{"formula": "the reaction W((CH3)3CN)2(N(CH3)2)2(g) + NH3(g) → W(s) + 5 HCN(g) + 7 CH4(g)", "xc": "ωB97M(2) with measured sublimation enthalpies", "remark": "the same calculation in ωB97M-V missed its lab check", "ΔHr at 298 K [eV]": 4.31}
{"formula": "β-Ga2O3", "sg": "C2/m", "case": "vacancy of Ga next to interstitial H, on the Ga site with 4 O neighbours at a mean 1.84 Å, net spin 1 μB at charge -1 and 0 μB at charge -2, in a metastable form at charge -1", "xc": "DFT-HSE06", "remark": "the carrier changes its orbital on the way; the host also self-traps holes; from an extrapolated curve; such barriers missed their lab check, and real ones can be far lower", "classical hole-capture energy barrier from the crossing of the configuration-coordinate curves, initial charge -2 [eV]": 0.04}
{"formula": "wurtzite GaN", "case": "iron–vacancy complex (Fe_{Ga}–V_{Ga}), total magnetization (μB): 2 for q = 0, 3 for q = -1", "xc": "DFT-HSE06", "remark": "the spin is unsure; may be a broken-symmetry spin state", "acceptor ionization energy (0/1-) [eV]": 1.44, "(0/1-) CTL below the CBM [eV]": 1.78}
{"formula": "baddeleyite (ZrO2)", "case": "carbon–strontium complex (C_{O}–Sr_{Zr}), charge -1, spin 1/2, on the O site with 3 Zr at a mean 2.09 Å, about C1 symmetry, nucleus: O with 3 Zr at 2.07 to 2.10 Å, 2.76 Å from the atom with the most spin", "xc": "PBEsol on HSE06 geometries", "remark": "the sign means little, as η is near 1", "¹⁷O quadrupolar coupling constant CQ [MHz]": -0.72}
{"formula": "wurtzite AlN", "sg": "P63mc", "case": "Si on Al's site next to a vacancy of N, net spin 1 μB at charge -1 and 0 μB at charge -2, in a metastable form at charge -2", "xc": "HISS + one-dimensional multiphonon theory with HSE06 coupling", "remark": "one charge is never the lowest (negative U); depends on where the coupling is taken; such values missed their lab check badly, and real capture can be far faster", "direct non-radiative multiphonon capture cross-section for electrons at room temperature, defect initially in charge state -1 [cm²]": 9e-20}
{"formula": "interstitial H in amorphous Ga-Sn oxide (Ga:Sn = 1:1)", "case": "charge -1, with H bonded to Ga at 1.52 Å, and 2.31 Å from the nearest O", "xc": "DFT-r2SCAN", "remark": "a learned potential made the glass; this method's wavenumbers just missed their lab check", "maximum harmonic vibrational wavenumber of H [cm^-1]": 2084, "QB(H) [e]": -0.39}
{"formula": "gas-phase dissociation RhCp(vtms)⁻ (rearranged) → Rh(vtms) + Cp⁻", "case": "vtms: vinyltrimethylsilane", "xc": "ωB97M-V//ωB97X-D3(BJ)", "remark": "not checked against measurements", "dissociation energy at 0 K [eV]": 2.75}
{"formula": "tetragonal IrO2", "sg": "P42/mnm", "case": "osmium diffusion via vacancies, Ir sublattice, paired with V_Ir, rich limits at the elemental references or the onset of spontaneous vacancy formation, other compounds not considered", "xc": "optB86b-vdW on r²SCAN geometries", "remark": "the same calculation in r2SCAN missed its lab check; diffusion in real samples may be far faster", "Ea for diffusion, equilibrium cv, Ir-rich [eV]": 7.59, "Ea for diffusion, equilibrium cv, O-rich [eV]": 4.75}
{"formula": "hexagonal Os", "sg": "P63/mmc", "case": "Rh substituting for Os at the I2 intrinsic stacking fault on (0001)", "xc": "DFT-r2SCAN", "remark": "not checked against measurements", "segregation energy at the site closest to the fault plane (negative = bound) [eV]": -0.254}
{"formula": "(001)-oriented polar orthorhombic Hf0.5Zr0.5O2 (space group Pca2_1) between short-circuited (110)-oriented tungsten electrodes", "case": "8 cation planes, ordered alloy film, bcc W strained in-plane to the film, monodomain with abrupt interfaces, P from cubic fluorite, up-polarized (bottom to top), one interstitial O between planes 7 and 8 of cations from the bottom, density one per 79 Å², neutral cell, planes numbered from the interface P points away from", "xc": "r²SCAN+rVV10", "remark": "not checked against measurements", "band shift due to the defect at cation plane 1, relative to EF [eV]": 0.03, "band shift due to the defect at cation plane 2, relative to EF [eV]": 0.08, "band shift due to the defect at cation plane 3, relative to EF [eV]": 0.12, "band shift due to the defect at cation plane 4, relative to EF [eV]": 0.16, "band shift due to the defect at cation plane 5, relative to EF [eV]": 0.19, "band shift due to the defect at cation plane 6, relative to EF [eV]": 0.18}
{"formula": "amorphous In-Ga-O with In:Ga = 1:5", "case": "Ga atom (bonded to 4 O; 3.50 Å from the defect) at interstitial H (charge -1; as a hydroxyl; nearest metals Ga at 2.2 Å, In at 2.6 Å, Ga at 2.8 Å, Ga at 2.8 Å and Ga at 3.1 Å)", "xc": "DFT-r2SCAN", "remark": "such values missed their lab check; a learned potential made the glass; metals trap two of the electrons, and in HSE06 such forms are almost never as stable as charge +1; includes a lasting rearrangement of the glass", "⁷¹Ga QCC (C_Q) [MHz]": 21.0, "EFG asymmetry parameter η": 0.28}
{"formula": "amorphous In-Ga-O with In:Ga = 2:1", "case": "O atom (bonded to 3 In and 1 Ga at 1.83 to 2.36 Å), no defects, quench #7", "xc": "HSE06 on r²SCAN geometries", "remark": "such values missed their lab check; a learned potential made the glass", "¹⁷O quadrupole coupling C_Q (eQV_zz/h) [MHz]": 4.31}
{"formula": "the reaction CH3CH2I* → CH2CH2I* + H* on Ru(0001) precovered with 2.9 PF3 per nm²", "case": "1.02 nm² cell", "xc": "harmonic transition-state theory on rev-vdW-DF2", "remark": "this method missed its lab check on clean surfaces' barriers", "200 °C forward rate constant, log10(k/s⁻¹)": 4.1, "300 °C forward rate constant, log10(k/s⁻¹)": 5.5, "400 °C forward rate constant, log10(k/s⁻¹)": 6.5}
{"formula": "In-Ga-Zn oxide (amorphous, 3:1:2 metal atomic ratio)", "case": "In atom (bonded to 5 O; to 6 O without the defect; 2.48 Å from the defect) at an O vacancy (charge +2; the missing O was bonded to 1 In, 2 Ga and 1 Zn; nearest metals Zn at 2.2 Å, Ga at 2.3 Å, Ga at 2.4 Å, In at 2.5 Å and Zn at 3.4 Å)", "xc": "HSE06 on r²SCAN geometries", "remark": "such values missed their lab check, which had only other elements; a learned potential made the glass", "quadrupole coupling constant C_Q of ¹¹⁵In [MHz]": 184}
{"formula": "rutile GeO2", "sg": "P42/mnm", "case": "scandium dopant on a germanium site (Sc_{Ge}), charge 0, spin 1/2, about Cs symmetry, nucleus: O with 3 Ge at 1.87 to 1.92 Å, 2.55 Å from the atom with the most spin, mean of 2 alike", "xc": "DFT-HSE06", "site-projected net spin of p character (PAW sphere) [electrons]": 0.030}
{"formula": "polar Pca2_1 Hf0.5Zr0.5O2(001) slab between the N faces of two TiN(111) electrodes shorted together", "case": "8 cation planes thick, ordered alloy, rock-salt TiN strained to fit the film, abrupt single-domain model, polarization counted from cubic fluorite, with 1/2 O removed for each outermost cation at its top interface, at the bottom electrode", "xc": "PBEsol on r²SCAN+rVV10 geometries", "remark": "the same calculation in r2SCAN+rVV10 missed its lab check; an electrode reconstructed; includes any change in the interface's bonding", "n-type Schottky barrier for P away from the electrode relative to P toward it [eV]": -1.69}
{"formula": "amorphous SiO2 with a surface OH density of 4.1 nm⁻²", "case": "reaction O-H* + O-Ge(OH)3* → (O)2Ge(OH)2* + H2O (condensation; following O-H* + GeCl4 → O-GeCl3* + HCl and then O-GeCl3* + H2O → O-GeCl2(OH)* + HCl and then O-GeCl2(OH)* + H2O → O-GeCl(OH)2* + HCl and then O-GeCl(OH)2* + H2O → O-Ge(OH)3* + HCl; the grafted Ge is bonded to one O of the surface), lateral cell size 1.45 nm²", "xc": "r²SCAN+rVV10", "remark": "one patch of a glass that a learned potential made", "saddle-point distance R(H···O) of the bond formed in the reaction [angstrom]": 1.35, "saddle-point distance R(Ge···O) of the bond formed in the reaction [angstrom]": 1.95, "TS bond length of the scissile O-H bond [angstrom]": 1.12, "TS bond length of the scissile Ge-O bond [angstrom]": 1.93, "lower bound on the imaginary frequency of the transition state [cm^-1]": 714}
{"formula": "amorphous Ga-Zn-O with Ga:Zn = 1:2", "case": "Zn atom (bonded to 4 O at 1.91 to 2.10 Å), no defects, quench #6", "xc": "HSE06 on r²SCAN geometries", "remark": "such values missed their lab check; a learned potential made the glass", "⁶⁷Zn quadrupole coupling constant (C_Q) [MHz]": 19.0}
{"formula": "Mo2C", "sg": "Pbcn", "case": "Cd migration by the interstitial mechanism, axes a < c < b", "xc": "DFT-r2SCAN", "remark": "not checked against measurements", "migration energy along [001] [eV]": 0.56, "barrier to long-range 3D migration [eV]": 1.69, "formation energy of the highest transition state for Cd migration, referenced to bulk Cd [eV]": 8.17}
{"formula": "thermal ALD of NiAl on Al-terminated NiAl(100) from NiCp(NO), then Al(CH3)3, then H2", "case": "doses: 10 Pa for 2 s then 100 Pa for 10 s then 100 Pa for 10 s, with 5 s purges", "xc": "a mean-field microkinetic model on optB88-vdW//rev-vdW-DF2 (worse than guessing on published processes)", "remark": "this model missed its lab check; growth from the precursor alone may be false; the precursor already loosens a ligand as it lands; the model has no sink for the precursor's carbon, so any that stays limits growth; saturation is unsure, as dense layers rebuild the surface; no growth of NiAl, with solid C favoured; that may be false, as this functional puts deposition too far uphill", "net Al deposition per ALD cycle at 100 °C [atoms/nm²]": 0.00, "net Ni deposition per ALD cycle at 100 °C [atoms/nm²]": 0.00, "net Al deposition per ALD cycle at 200 °C [atoms/nm²]": 0.00, "net Ni deposition per ALD cycle at 200 °C [atoms/nm²]": 0.00, "net Al deposition per ALD cycle at 300 °C [atoms/nm²]": 0.00, "net Ni deposition per ALD cycle at 300 °C [atoms/nm²]": 0.00}
{"formula": "V_O near the amorphous-Al2O3/SnO(001) interface", "case": "1.7 Å into the amorphous Al2O3 from interface 1, total charge +1, reaction: H in the O vacancy → the vacancy + H on a nearby anion", "xc": "r²SCAN+rVV10", "remark": "one path at one site in one model; the products have a lower arrangement; not checked against measurements", "reverse energy barrier [eV]": 0.37, "reaction energy [eV]": 1.85}
{"formula": "Si(100)-(2×1), with one OH and one H on each dimer, and every OH on the same side of the row", "case": "O atom (in CH2O; bonded to C, and to Si of the surface) of reacted HCHO (inserted into a surface Si-Si bond), coverage 0.85 per nm²", "xc": "r²SCAN on r²SCAN+rVV10 geometries", "remark": "the surface is metastable, as it has a lower form; other products may be lower", "ground-state QTAIM charge of O [e]": -1.40, "final-state partial charge on O from Bader analysis, including the charge of the core hole [e]": -0.81, "Bader electrons gained by the adsorbate upon core-hole creation (overestimates the charge transfer)": 0.33}
{"formula": "a shorted capacitor of polar (Pca21) Hf0.5Zr0.5O2 (001) between Ta-ended TaN(111) electrodes", "case": "8 cation planes thick, ordered alloy, rock-salt TaN strained to fit the film, abrupt single-domain model, polarization counted from cubic fluorite, with 1/2 O removed and 1/2 F added for each outermost cation at its top interface, polarized toward the top interface, planes counted from the interface that the polarization points away from", "xc": "r²SCAN+rVV10", "remark": "not checked against measurements; an electrode reconstructed", "average cation Bader charge in cation layer 7 [e]": 2.66, "average cation Bader charge in cation layer 8 [e]": 2.09}
{"formula": "insertion channel of the gas-phase SiCl2 + Pt(CH3)2(CO)2 reaction leading to Pt(SiCl2CH3)(CH3)(CO)2", "xc": "ωB97X-D3(BJ)", "S(products) − S(reactants) at 298 K and 1 bar [J/(mol K)]": -176.8, "change in zero-point energy on reaction [kJ/mol]": 6.4}